At the r2SCAN level, interstitial Ni in Zn4SeS3 (space group P-43m) (an ordered alloy) shows a Q_Bader(Ni), q = +2 of 0.78 e, a Q_Bader(Ni), q = +1 of 0.45 e and a Q_Bader(Ni), q = 0 of 0.15 e.